Compound  Space group  System  Functional  Result  measured
TaZr2CN2  I4mm  -  DFT (r2SCAN)  theoretical density 9.429 g/cc; average nearest-neighbor distance ⟨dNN⟩ 2.234 angstrom; cell length a 3.222 angstrom; c lattice constant 13.69 angstrom; average distance from the Ta site to its 6 nearest neighbors 2.258 angstrom  -
Hg2Zn2SSe3  R3m, rhombohedral  -  DFT (r2SCAN)  theoretical density 6.618 g/cc; average nearest-neighbor distance ⟨dNN⟩ 2.500 angstrom; cell length a 4.111 angstrom; c lattice constant 41.20 angstrom; average distance from the Hg site to its 4 nearest neighbors 2.620 angstrom  -
Sc3Pb  Pm-3m, cubic  -  DFT (r2SCAN)  theoretical density 6.014 g/cc; average nearest-neighbor distance ⟨dNN⟩ 3.220 angstrom; cell length a 4.554 angstrom; average distance from the Sc site to its 12 nearest neighbors 3.220 angstrom  -
Ba4TeSeH4  Cmmm, orthorhombic  -  DFT (r2SCAN)  theoretical density 4.893 g/cc; average nearest-neighbor distance ⟨dNN⟩ 2.845 angstrom; cell length a 6.094 angstrom; length of lattice vector b 13.89 angstrom; c lattice constant 6.095 angstrom; mean bond length at the Te site for 20-fold coordination 3.937 angstrom  -
Nb4GePN2  P-6m2, hexagonal  -  DFT (r2SCAN)  theoretical density 7.571 g/cc; average nearest-neighbor distance ⟨dNN⟩ 2.302 angstrom; cell length a 3.290 angstrom; c lattice constant 11.78 angstrom; average distance from the Nb site to its 3 nearest neighbors 2.197 angstrom  -
CdTe  P3m1  -  DFT (PBEsol)  theoretical density 5.832 g/cc; average nearest-neighbor distance ⟨dNN⟩ 2.809 angstrom; cell length a 4.589 angstrom; c lattice constant 37.47 angstrom; average distance from the Cd site to its 4 nearest neighbors 2.810 angstrom  CdTe (F-43m): density 5.9 g/cm³ (298 K)
WMnO4  Cmmm, orthorhombic  -  DFT (PBEsol)  theoretical density 7.864 g/cc; average nearest-neighbor distance ⟨dNN⟩ 1.942 angstrom; cell length a 6.487 angstrom; length of lattice vector b 6.739 angstrom; c lattice constant 2.925 angstrom; average distance from the Mn site to its 6 nearest neighbors 2.001 angstrom  WMnO4 (huebnerite, P2/c): density 7.1 g/cm³
HfZr3C2N2  Pmmm, orthorhombic  -  DFT (r2SCAN)  theoretical density 8.427 g/cc; average nearest-neighbor distance ⟨dNN⟩ 2.308 angstrom; cell length a 3.274 angstrom; length of lattice vector b 4.635 angstrom; c lattice constant 6.548 angstrom; average distance from the Zr site to its 6 nearest neighbors 2.320 angstrom  -
AgCuIn2S4  I-4, tetragonal  -  DFT (r2SCAN)  theoretical density 4.812 g/cc; average nearest-neighbor distance ⟨dNN⟩ 2.388 angstrom; cell length a 5.672 angstrom; c lattice constant 11.36 angstrom; mean bond length at the S site for 4-fold coordination 2.460 angstrom  -
Hg2WMoN4  P-6m2  -  DFT (r2SCAN)  theoretical density 11.74 g/cc; average nearest-neighbor distance ⟨dNN⟩ 2.261 angstrom; cell length a 2.957 angstrom; c lattice constant 13.77 angstrom; average distance from the Hg site to its 6 nearest neighbors 2.841 angstrom  -
Nb5V2  R-3m  -  DFT (r2SCAN)  theoretical density 8.043 g/cc; average nearest-neighbor distance ⟨dNN⟩ 2.699 angstrom; cell length a 4.569 angstrom; c lattice constant 19.40 angstrom; average distance from the V site to its 8 nearest neighbors 2.762 angstrom  -
WSe2  P42/mnm  -  DFT (r2SCAN)  theoretical density 8.844 g/cc; average nearest-neighbor distance ⟨dNN⟩ 2.497 angstrom; cell length a 6.151 angstrom; c lattice constant 3.392 angstrom; average distance from the W site to its 4 nearest neighbors 2.504 angstrom  WSe2 (P63/mmc): density 9.2 g/cm³
TaMo2Si6  C222  -  DFT (r2SCAN)  theoretical density 7.311 g/cc; average nearest-neighbor distance ⟨dNN⟩ 2.543 angstrom; cell length a 4.677 angstrom; length of lattice vector b 8.046 angstrom; c lattice constant 6.534 angstrom; average distance from the Mo site to its 10 nearest neighbors 2.640 angstrom  -
Zr6In3C2As  Cm, monoclinic  -  DFT (r2SCAN)  theoretical density 6.909 g/cc; average nearest-neighbor distance ⟨dNN⟩ 2.538 angstrom; cell length a 6.028 angstrom; length of lattice vector b 10.45 angstrom; c lattice constant 7.826 angstrom; β (conventional cell) 104.9 deg  -
zinc-blende GaN  F-43m  -1% biaxial strain in the (110) plane  DFT (r2SCAN)  theoretical density 6.166 g/cc; average nearest-neighbor distance ⟨dNN⟩ 1.938 angstrom; distance from gallium to the closest atom in its first coordination shell 1.938 angstrom; longest center-to-vertex distance in the Ga coordination polyhedron 1.946 angstrom; εzz (z normal to the (110) plane) 0.564 %  unstrained GaN (zincblende, F-43m): density 6.095 g/cm³
MgNb2O5  Cmcm, orthorhombic  -  DFT (r2SCAN)  theoretical density 4.269 g/cc; average nearest-neighbor distance ⟨dNN⟩ 1.907 angstrom; cell length a 3.928 angstrom; length of lattice vector b 10.14 angstrom; c lattice constant 11.33 angstrom; Nb-site bond distance averaged over the first neighbor shell 1.754 angstrom  -
MgTiAg4  Cmmm  -  DFT (r2SCAN)  theoretical density 8.147 g/cc; average nearest-neighbor distance ⟨dNN⟩ 2.808 angstrom; cell length a 4.806 angstrom; length of lattice vector b 8.849 angstrom; c lattice constant 4.827 angstrom; average distance from the Ag site to its 10 nearest neighbors 2.852 angstrom  -
ZnInGaTe3S  P1  -  hybrid DFT (HSE06)  theoretical density 5.233 g/cc; average nearest-neighbor distance ⟨dNN⟩ 2.495 angstrom; cell length a 5.913 angstrom; length of lattice vector b 5.925 angstrom; c lattice constant 7.262 angstrom; mean bond length at the Te site for 3-fold coordination 2.705 angstrom  -
Mg2CrSO8  Amm2, orthorhombic  -  DFT (r2SCAN)  theoretical density 3.138 g/cc; average nearest-neighbor distance ⟨dNN⟩ 1.637 angstrom; cell length a 6.389 angstrom; length of lattice vector b 5.347 angstrom; c lattice constant 8.076 angstrom; mean bond length at the Cr site for 4-fold coordination 1.650 angstrom  -
bcc Li  -  uniaxially strained by -1.2% along [001]  DFT (r2SCAN)  theoretical density 0.548 g/cc; average nearest-neighbor distance ⟨dNN⟩ 3.013 angstrom; distance from lithium to the closest atom in its first coordination shell 3.013 angstrom; longest center-to-vertex distance in the Li coordination polyhedron 3.013 angstrom; mean ε_trans 0.659 %  unstrained Li (Im-3m): density 0.534 g/cm³ (specific gravity)
LiBaAs  P63/mmc  -  DFT (r2SCAN)  theoretical density 4.447 g/cc; average nearest-neighbor distance ⟨dNN⟩ 2.934 angstrom; cell length a 4.621 angstrom; c lattice constant 8.852 angstrom; average distance from the As site to its 3 nearest neighbors 2.668 angstrom  -
CsNaNb2O6  Pm, monoclinic  -  DFT (r2SCAN)  theoretical density 4.713 g/cc; average nearest-neighbor distance ⟨dNN⟩ 2.043 angstrom; cell length a 5.305 angstrom; length of lattice vector b 3.799 angstrom; c lattice constant 7.652 angstrom; β (conventional cell) 90.00 deg  -
Ta5V  P4/mmm, tetragonal  -  DFT (r2SCAN)  theoretical density 15.29 g/cc; average nearest-neighbor distance ⟨dNN⟩ 2.803 angstrom; cell length a 3.254 angstrom; c lattice constant 9.800 angstrom; average distance from the V site to its 8 nearest neighbors 2.757 angstrom  -
Rb4BeAs2  R-3m, rhombohedral  -  DFT (r2SCAN)  theoretical density 3.076 g/cc; average nearest-neighbor distance ⟨dNN⟩ 2.904 angstrom; cell length a 5.930 angstrom; c lattice constant 26.63 angstrom; Rb-site bond distance averaged over the first neighbor shell 3.979 angstrom  -
Sb3Al3N2As4  P3m1, trigonal  -  DFT (r2SCAN)  theoretical density 4.758 g/cc; average nearest-neighbor distance ⟨dNN⟩ 2.339 angstrom; cell length a 3.954 angstrom; c lattice constant 19.95 angstrom; Sb-site bond distance averaged over the first neighbor shell 2.480 angstrom  -
MoCu2  P4/mmm  -  DFT (r2SCAN)  theoretical density 7.240 g/cc; average nearest-neighbor distance ⟨dNN⟩ 2.479 angstrom; cell length a 4.543 angstrom; c lattice constant 2.479 angstrom; average distance from the Cu site to its 6 nearest neighbors 2.551 angstrom  -
SrCaSc2P2O2  Pm, monoclinic  -  hybrid DFT (HSE06)  theoretical density 2.852 g/cc; average nearest-neighbor distance ⟨dNN⟩ 2.251 angstrom; cell length a 6.020 angstrom; length of lattice vector b 4.407 angstrom; c lattice constant 6.838 angstrom; β (conventional cell) 90.83 deg  -
CdZn3W4S16  P2, monoclinic  -  DFT (PBEsol)  theoretical density 5.504 g/cc; average nearest-neighbor distance ⟨dNN⟩ 2.296 angstrom; cell length a 7.890 angstrom; length of lattice vector b 7.286 angstrom; c lattice constant 8.186 angstrom; β (conventional cell) 93.38 deg  -
Sr6AsP3  Cm, monoclinic  -  DFT (PBEsol)  theoretical density 3.841 g/cc; average nearest-neighbor distance ⟨dNN⟩ 3.062 angstrom; cell length a 15.93 angstrom; length of lattice vector b 5.112 angstrom; c lattice constant 8.855 angstrom; β (conventional cell) 123.8 deg  -
Au2In2PbSb  R3m  -  DFT (r2SCAN)  theoretical density 10.27 g/cc; average nearest-neighbor distance ⟨dNN⟩ 2.879 angstrom; cell length a 4.669 angstrom; c lattice constant 24.47 angstrom; average distance from the Pb site to its 4 nearest neighbors 3.003 angstrom  -
SbAsV2O8  P2, monoclinic  -  hybrid DFT (HSE06)  theoretical density 3.403 g/cc; average nearest-neighbor distance ⟨dNN⟩ 1.721 angstrom; cell length a 5.289 angstrom; length of lattice vector b 5.949 angstrom; c lattice constant 6.657 angstrom; β (conventional cell) 96.47 deg  -
V6TaMo  P4/mmm, tetragonal  -  DFT (r2SCAN)  theoretical density 8.539 g/cc; average nearest-neighbor distance ⟨dNN⟩ 2.626 angstrom; cell length a 4.302 angstrom; c lattice constant 6.121 angstrom; average distance from the Ta site to its 8 nearest neighbors 2.668 angstrom  -